DFT results

At the AM05+U level, DyFe2Si2 (I4/mmm) (remark: doubtful: the cells may be in different spin or electronic states, so their differences needn't come from the stated change) shows a net magnetic moment μ of 1.06 Bohr magnetons per atom. At the GGA-PBE level, La2ScAlO6 (P4/mmm) (at 4 GPa) (remark: doubtful) shows a directionally averaged hole effective mass (harmonic mean) of 1.176 m0.